crystal & symmetry & system & functional & result \\
\hline
In2GaPAs2 & P3m1 & (11-20) surface, 6.2 Å film & MACE-MPA-0 (machine-learned potential) & surface energy per unit area 0.52 J/m² \\
TiGeSi & F222 & (110) surface, 4.3 Å film & PBE & avg. NN distance r$_{NN}$ 2.518 Å; distance between the top and bottom atomic planes of the slab 3.290 Å; minimum atomic pair distance r$_{min}$ 2.505 Å \\